DFT results

AM05 run on intermetallic HfPdCu (I4mm, #107) finished: DOS near E_F (about ±0.2 eV) = 0.399 states/eV per atom, Fermi-surface average of v_F = 4.934 10⁵ m/s
r2SCAN+rVV10 run on intermetallic Pd2CuSn (Pmmm, #47) finished: heat of formation = -0.3 eV per atom
r2SCAN+D3(BJ) run on W3VS7Te (P3m1, #156), antimony-on-tungsten substitution (site 1 of 3), 1-in-12 replacement (remark: doubtful: it includes the strain energy of another functional's geometry) finished: substitutional energy = 5.4 eV
DFT-LDA run on HfRhSi (hafnium rhodium silicide) (Pnma, #62), (010) slab, 7.8 Å thick film (remark: doubtful: it includes the strain energy of another functional's geometry) finished: surface energy γ = 2.9 J m⁻²
GGA-PBEsol run on PdAg3 (Pmmn), neutral Ag vacancy (site 1 of 2), 32-atom cell, Pd-rich finished: E_form = 1.2 eV
r2SCAN meta-GGA run on CdOsF6 (R-3), neutral F vacancy, 32-atom cell (remark: doubtful: the cells may differ in a second way, such as a distortion that only some of them made, so their differences needn't come from the stated change) finished: DOS near E_F (about ±0.4 eV) = 0.125 states/eV per atom
DFT-LDA run on Zr2Sb (zirconium antimonide) (I4/mmm, #139) finished: DOS near E_F (about ±0.4 eV) = 0.698 states/eV per atom
HSE06 hybrid DFT run on intermetallic La6InSn2(10-10) slab (P-62m, #189), 7.5 Å thick film finished: DOS near E_F (about ±0.2 eV) = 1.161 states/eV per atom